Calculated properties

We ran r2SCAN+rVV10 on Mg2Cd3S5 [R3m] and found that its calculated largest energy gap near the Fermi level is 2.127 eV and its calculated energy gap between occupied and unoccupied states is 2.127 eV.
When Co substituting for Ge (6-fold site) in titanite-type CaGe2O5 [C2/c] (1 in 8) is calculated with DD-RSH-CAM (remark: doubtful: the cells may differ in a second way, such as a distortion that only some of them made, so their differences needn't come from the stated change), the calculated largest energy gap near the Fermi level is 3.977 eV.
We ran DFT-LDA on a substitutional Al impurity at the Cd site (Al(Cd)) in cubic cadmium(II) selenide [F-43m] (substituted fraction x = 1/16) and found that its calculated largest energy gap near the Fermi level is 0.350 eV and its calculated energy gap between occupied and unoccupied states is 0.000 eV. In experiments on undoped CdSe (zincblende, F-43m), the band gap is 1.7 eV (300 K).
We ran hybrid DFT (HSE06) on a substitutional Al impurity at the Si site (Al(Si)) (site 5 of 6) in SnGe3Si3 [Cm] (substituted fraction x = 1/18) and found that its calculated largest energy gap near the Fermi level is 0.379 eV and its calculated energy gap between occupied and unoccupied states is 0.000 eV.
When Ga substituting for Zn (site 3 of 4) in Hg3Zn4Te7 [Cm] (12.5% Ga) is calculated with hybrid DFT (HSE06), the calculated largest energy gap near the Fermi level is 0.672 eV and the calculated energy gap between occupied and unoccupied states is 0.000 eV.
We ran SCAN on the neutral Ga self-interstitial (Ga(i)) in InGaAl3P5 [Cm] (30-site supercell) and found that its calculated largest energy gap near the Fermi level is 1.362 eV and its calculated energy gap between occupied and unoccupied states is 0.000 eV.
When a substitutional As impurity at the W site (As(W)) in barium tungsten oxide [C2/c] (substituted fraction x = 1/4) is calculated with hybrid DFT (HSE06), the calculated largest energy gap near the Fermi level is 5.159 eV, the calculated energy gap between occupied and unoccupied states is 0.789 eV, the total magnetic moment per cell is 1 Bohr magnetons and the largest on-site spin moment is 0.224 Bohr magnetons.
We ran DD-RSH-CAM on dicesium manganese tetrachloride [C2/m] and found that its calculated largest energy gap near the Fermi level is 7.534 eV, its calculated energy gap between occupied and unoccupied states is 7.534 eV and its largest on-site spin moment is 4.665 Bohr magnetons. As measured, Cs2MnCl4 (α (low-temperature, K2NiF4 type), I4/mmm) has an ordered moment of 4.9 μB (for Mn, 4.2 K, neutron diffraction).